DFT results

Formula & System & Theory & Remark & Vacancy-hop activation energy relative to Ir self-diffusion (migration barrier difference minus binding energy) [eV] \\
\hline
Bi on Ir's site in amorphous Ir45Ta55 & mean over sites & RPBE on r²SCAN geometries & the same calculation in r2SCAN missed its lab check; a learned potential made the glass; only 1 site gave a value; sites were chosen for an easy hop of the host's atom & -0.81 \\
palladium in place of an iridium atom in amorphous Ir$_{45}$Ta$_{55}$ & averaged over the different sites & PBEsol on r²SCAN geometries & the same calculation in r2SCAN missed its lab check; a learned potential made the glass; only 2 sites gave a value; sites were chosen for an easy hop of the host's atom & -0.18 \\